Calculated properties

crystal & space group & case & functional & result \\
\hline
Zr3Nb & Pmm2 & - & PBEsol+DMFT & maximum dynamically screened moment of a d shell in the paramagnetic state 0.154 μ_B; largest instantaneous d-shell magnetic moment 1.788 μ_B; quasiparticle mass renormalization 1.046 \\
HfCdN2 & R-3m & +1.6% biaxial strain parallel to (0001), zero out-of-plane strain & PET-OMat-S (machine-learned potential) & strain-induced change in total energy 9.260 meV per atom; mean in-plane normal stress in the tension-positive convention 6.929 GPa \\